DFT results

With r²SCAN, we obtain for triclinic CaNa2P2O7 (space group No. 2) a shear modulus of 27.8 GPa, a Young's modulus of 70.3 GPa, a Poisson ratio of 0.27, a density of 2.74 g/cm³, a hydrostatic bulk modulus of 49.3 GPa and a universal anisotropy index of 1.0.
With r²SCAN, we obtain for trigonal Ir2CaP2 (space group No. 154) a formation energy of -1.0 eV per atom.
Calculations on monoclinic La4SiTe2S (space group No. 10) with r2SCAN+rVV10 yield a formation energy of -1.8 eV per atom.
With r²SCAN, we obtain for monoclinic ordered CoGe0.5Si0.5 (space group No. 4) a permittivity at 633 nm (ε1) of 14 and a permittivity at 633 nm (ε2) of 21.
With r²SCAN, we obtain for tetragonal PdNiMg2 (space group No. 123) a net magnetic moment of 0.1 μB per atom.
Calculations on triclinic C6H12O14P2Zn (space group No. 2) with r2SCAN+rVV10 yield a hole mass (at 7° from b) of 5.6 m_e, a hole mass (at 6° from the normal to the bc plane) of 11 m_e and a hole mass (at 6° from the normal to the ab plane) of 33 m_e.
With r²SCAN, we obtain for V2RuPt (space group C2/m) a quadrupole coupling size (Ru) of 24.0 MHz and a highest NQR line (Ru) of 7.01 MHz.
Calculations on rhombohedral Hf4InS8 (space group No. 166) with r2SCAN+rVV10 yield an absorption of a small sphere in water (400 to 700 nm) of 5.6 μm²/μm³ and an absorption of a small sphere in water (700 to 1350 nm) of 3.0 μm²/μm³.
With r²SCAN, we obtain for tetragonal Bi3Rh4MgSr2 (space group No. 115) a colour CIELAB (L*) of 78, a colour CIELAB (a*) of 1, a colour CIELAB (b*) of 7 and a colour CIELAB (C*) of 7.
With r²SCAN, we obtain for hexagonal CuGd3SiS7 (space group No. 173) a computed least direct gap of 2.08 eV.
With r²SCAN, we obtain for triclinic Ca2Li2Si5O13 (space group No. 2) an energy above hull of 5 meV/atom, a cohesive energy of 6.13 eV/atom and a density of 2.74 g/cm³.
Calculations on monoclinic SbAsP2 (space group No. 8) with r2SCAN+rVV10 yield a mean Bader charge (Sb) of 0.61 e, a mean Bader charge (As) of -0.01 e and a mean Bader charge (P) of -0.30 e.